Simulation summary

formula  symmetry  theory  result
Au2GeO3  Imm2  r2SCAN meta-GGA  mass density 9.439 g/cm³; average nearest-neighbor distance 1.889 Å; cell length a 2.972 Å; b lattice parameter 12.20 Å; c 4.995 Å; average distance from the Au site to its 3 nearest neighbors 2.347 Å
Mg2Cd2S3Se  No. 35  HSE06 hybrid DFT  mass density 3.742 g/cm³; average nearest-neighbor distance 2.496 Å